Computed values

CrIn4 intermetallic in Im-3m, (110) facet by r²SCAN -> surface energy 0.80 J/m²
(100) cubic strontium nickelate surface by r²SCAN -> surface energy 0.99 J/m²
(0001) Ti3InC2 MAX phase surface by r²SCAN -> surface energy 1.82 J/m²
cadmium vanadium oxide (CdVO3) in Pnma, (100) facet by r²SCAN -> surface energy 0.77 J/m²
ZrMn6GaSn5 intermetallic in P-6m2, (10-10) facet by r²SCAN -> surface energy 1.04 J/m²
Zr2Co2Zn intermetallic in Immm, (112) facet by r²SCAN -> surface energy 1.86 J/m²
Fe2Al3Si3 in P21/c, (011) surface, no spin by r²SCAN -> surface energy 1.70 J/m²
VCo in Pm-3m, (110) surface by r²SCAN -> surface energy 2.81 J/m²
(10-14) GaAl(PO4)2 surface in P3121 by r²SCAN -> surface energy 0.80 J/m²
(100) Ag3(SeO4)F surface in P-43m by r²SCAN -> surface energy 0.37 J/m²
(010) ZnAlSbTe surface in Pmm2 by r²SCAN+rVV10 -> surface energy 0.55 J/m²
indium bismuth selenide (In2BiSe) in I41/amd, (101) facet by r²SCAN+rVV10 (remark: perhaps lowered by a distortion) -> surface energy 0.52 J/m²
(100) Tl2HgSiSe4 surface in I-42m by r²SCAN -> surface energy 0.17 J/m²
rubidium sodium scandium fluoride (Rb2NaScF6) in Fm-3m, (100) facet by r²SCAN -> surface energy 0.47 J/m²
Ti2Co3Pt3 intermetallic in Pmmm, (111) facet by r²SCAN -> surface energy 2.39 J/m²
Tc2FeGa3 intermetallic in P4/mmm, (103) facet by r²SCAN -> surface energy 1.39 J/m²
Fe4Ni intermetallic in Fmmm, (011) facet by r²SCAN -> surface energy 2.46 J/m²
Bi2O3 in P-421c, (110) surface by r²SCAN+rVV10 -> surface energy 0.57 J/m²
samarium cobalt germanide (Sm3Co2Ge4) in C2/m, (100) facet by r²SCAN -> surface energy 1.23 J/m²
(011) PdSe2I6 surface in P-1 by r²SCAN+rVV10 -> surface energy 0.20 J/m²
potassium cobalt nitride (KCoN) in P21/c, (011) facet by r²SCAN -> surface energy 0.42 J/m²
AgZn2AlS4 in I-4, (110) surface by r²SCAN -> surface energy 0.79 J/m²
TiV5 intermetallic in C2/m, (201) facet by GGA-PBEsol -> surface energy 2.49 J/m²
(11-21) CS2O3F2 surface in P3121 by r²SCAN+D4 -> surface energy 0.14 J/m²
Mg2CdTe3 in Cc, (33-1) surface by r²SCAN+rVV10 -> surface energy 0.44 J/m²
Ti5Rh intermetallic in Cmcm, (110) facet by r²SCAN -> surface energy 1.96 J/m²
(112) Ba3SrCa2Mo2O12 surface in P-4m2 by r²SCAN -> surface energy 1.05 J/m²
Hf6CoGa2 in P-62m, (11-21) surface by r²SCAN -> surface energy 1.96 J/m²
YInS3 in Pnma, (101) surface by r²SCAN -> surface energy 0.64 J/m²
(312) ditantalum silicide surface in I4/mcm by r²SCAN -> surface energy 2.80 J/m²
MnRu3 intermetallic in P63/mmc, (10-10) facet by r²SCAN -> surface energy 2.69 J/m²
Ti4Co4Ge7 in I4/mmm, (211) surface, no spin by r²SCAN -> surface energy 1.76 J/m²